DFT results

Formula & Space group & System & Functional & Result & experimental value \\
\hline
intermetallic Ta$_{3}$ZrW$_{2}$ & P4/mmm & +2% uniaxial strain along [001] & r²SCAN & average DOS within approximately ±0.2 eV of the Fermi level 0.926 states/eV per atom; energy relative to the unstrained structure 4.190 meV atom⁻¹; σ (uniaxial, tension positive) 3.790 GPa & - \\
Co2AlSi & Fm-3m & - & MACE-MPA-0 (machine-learned potential) & volume per atom 10.8 A^3/atom & - \\
intermetallic Y$_{3}$ScCu$_{4}$ & P4/mmm & - & r²SCAN & average DOS within approximately ±0.2 eV of the Fermi level 0.579 states/eV per atom & - \\
intermetallic Mg$_{2}$ScZn & F-43m & - & DFT-LDA & formation energy -0.15 eV/atom & - \\
Se$_{5}$Sn$_{3}$Te & R3 & -1.5% biaxial strain in the (0001) plane & HSE & theoretical E$_{g}$ 0.89 eV & - \\
diantimony trisulfide (Sb$_{2}$S$_{3}$) & Fdd2 & - & HSE & crystallographic density D$_{x}$ 3.640 g/cm^3; avg. NN distance r$_{NN}$ 2.494 Å; length of lattice vector a 11.91 Å; b lattice parameter 13.63 Å; S-site bond distance averaged over the first neighbor shell 2.992 Å & Sb2S3 (black, Pnma): density 4.64 g/cm³ (298 K) \\
intermetallic Hf$_{3}$AuCu$_{2}$ & P4/mmm & - & SevenNet-l3i5 (machine-learned potential) & bulk modulus 139 GPa & - \\
intermetallic HfNb$_{3}$Ru$_{2}$Zn$_{2}$ & I4mm & - & r²SCAN+SOC & volume per atom 16.3 A^3/atom & - \\